Sc4AsSe3 [Cmmm, no. 65], +2% biaxial strain in the (001) plane by LDA -> calculated band gap 0.0 eV